First-principles data

crystal, system, method, remark, binding energy E_b of the chlorine 2p3/2 level with respect to the vacuum level of the surface without adsorbates (calibrated to one measured line) [eV]
hydroxylated m-HfO2(001) at a bridging OH coverage of 7.6 nm⁻², "Cl atom (in Cl5Si2; bonded to Si; Cl-Si 2.04 Å; one of 2 alike) of the adsorbed product of the step O-H* + Si2Cl6 → O-Si(SiCl3)Cl2* + HCl (SiCl3 = trichlorosilyl), 0.95 nm⁻² coverage", PBEsol ΔSCF on r2SCAN+rVV10 geometries, "its lab check passed, but had no case like this; the product may have lower forms", 204.54